First-principles data

When a Hf atom (bonded to 7 O at 2.01 to 2.39 Å; 2.3 Å from the defect's centre; 2.0 Å into the amorphous HfO2 from the SiO2/HfO2 interface nearest the channel's upper face) at an O vacancy (charge +2; 3.5 Å into the amorphous HfO2 from the SiO2/HfO2 interface nearest the channel's upper face) in a stack of HfO2/SiO2 on Si(001) is calculated with HSE06 (remark: one small model of the interface; atoms move off their sites; the defect has rebonded away from its first site), the intrinsic-atomic-orbital (IAO) charge of Hf (ground state) is 1.58 e.

We ran HSE06 on a Hf atom (bonded to 6 O at 1.90 to 2.42 Å; 2.1 Å from the defect's centre; 1.5 Å into the monoclinic HfO2 from the interface) at an O vacancy (charge 0; 3.4 Å into the monoclinic HfO2 from the interface) in a stack of monoclinic HfO₂(001)/amorphous SiO₂ stack (remark: one small model of the interface) and found that its intrinsic-atomic-orbital (IAO) charge of Hf (ground state) is 1.27 e.